DFT results

Calculations on ZrGe₃ (Cmcm, No. 63) with r2SCAN (remark: the crystal is unstable) yield an energy liberated by reaction with solid Al of 1.73 eV per Al atom.

With r2SCAN, we obtain for Nb5S4 (I4/m) (remark: the crystal is unstable) an energy liberated by reaction with solid Al of 0.97 eV per Al atom.

Calculations on Sc₂B₂O (R3̄m, No. 166) (species: Al, start: crystal) with r2SCAN yield an energy liberated by reaction with solid Al of 0.45 eV per Al atom and a mass of Al taken up in step 1 relative to initial sample mass of 14.1 %.

Calculations on Sc₃InB₄ (P6̄m2, No. 187) with r2SCAN (remark: the crystal is unstable) yield an energy liberated by reaction with solid Al of 0.76 eV per Al atom.

Calculations on β-ZrSi (species: Al, start: crystal) with PBEsol yield an energy liberated by reaction with solid Al of 0.06 eV per Al atom and a mass of Al taken up in step 1 relative to initial sample mass of 33.9 %.

Calculations on Ni₃ZnAl₆ (P3̄m1, No. 164) with r2SCAN (remark: the crystal is unstable) yield an energy liberated by reaction with solid Al of 0.09 eV per Al atom.

With r2SCAN, we obtain for NiCuAl₃ (P3m1, No. 156) an energy liberated by reaction with solid Al of 0.00 eV per Al atom and a mass of Al taken up in step 1 relative to initial sample mass of 0.0 %.